r2SCAN predicts that cubic manganese gallium nitride (Mn3GaN) [Pm-3m] (spins alternating (111) planes) has a DOS near EF (about ±0.4 eV) of 0.646 states/eV per atom and a largest local spin magnetic moment μ_spin of 2.500 μ_B. Experimentally, Mn3GaN (cubic, Pm-3m) has an ordered moment of 2.34 μB (for Mn, 4.2 K).
r2SCAN+rVV10 predicts that monoclinic Pt3Se8V [P2/m] has a net magnetization of 0.14 μB/atom.